Within PET-OMAD-S (machine-learned potential), CaMg<sub>2</sub>NP in P4/mmm is found to have a formation enthalpy of -0.9 eV per atom.

Within PBEsol, Ti<sub>4</sub>GaC<sub>2</sub>S in P-6m2 is found to have a formation enthalpy of -1.1 eV per atom.

Within MS-B86bl, GaSb<sub>3</sub>As<sub>4</sub> in P-3m1 is found to have a formation enthalpy of 0.1 eV per atom.

Within mBEEF, hafnium zirconium tantalum nitride (Hf<sub>2</sub>ZrTaN<sub>4</sub>) in P3m1 is found to have a formation enthalpy of -1.6 eV per atom.